[DFT (LDA)] Sr2LiAuO4 [P4/mmm]: hole conductivity effective mass (directional harmonic mean) = 1.243 m₀